Computed values

ωB97M-V/SMD//B3LYP-D4 with no outer waters predicts that [In(C4H4O5)(H2O)3]⁺(aq) (octahedral, singlet, ligand bound by 1 alcohol OH and 2 carboxyl O, protonated at coordinated alcohol O; ligand, in any protonation state: L-malate) has a Wiberg bond order, In–carboxyl O (minimum) of 0.39, a highest WBI among the bonds from In to the ligand's carboxyl O atoms of 0.41, a Wiberg bond order from In to the ligand's alcohol OH of 0.26, an In–Ow Wiberg bond index (min) of 0.31 and a largest In–water Wiberg bond order of 0.32.